{"compound": "Co3AsO8", "space_group": "R-3m", "method": "DFT-r2SCAN", "electronic density of states near the Fermi level (within about 0.4 eV) [states/eV per atom]": 0.472, "degree of spin polarisation around EF [%]": -75.43, "largest on-site spin moment [μ_B]": 0.477}